{"compound": "Sc3HfC2Sb2", "space_group": "P3m1", "method": "PBEsol", "average DOS within approximately ±0.2 eV of the Fermi level [states/eV per atom]": 0.459, "Voigt–Reuss–Hill shear modulus [GPa]": 65.10, "Hill-averaged Young's modulus [GPa]": 164.4, "C11 [GPa]": 204.3, "C12 [GPa]": 80.88, "C13 [GPa]": 66.01}
{"compound": "C3N2Zr6", "space_group": "C2/m, monoclinic", "method": "r²SCAN+SOC", "average DOS within approximately ±0.4 eV of the Fermi level [states/eV per atom]": 0.293}
{"compound": "Co2Ga5Hf", "space_group": "I4/mmm, tetragonal", "system": "(100) slab, 5.9 Å slab", "method": "PBEsol", "remark": "doubtful", "spin polarisation in the vicinity of the Fermi level [%]": -22.93}
{"compound": "NiV2S4", "space_group": "P-1", "system": "Cd substituting for V, 1 in 10", "method": "r²SCAN-L", "average DOS within approximately ±0.4 eV of the Fermi level [states/eV per atom]": 0.718}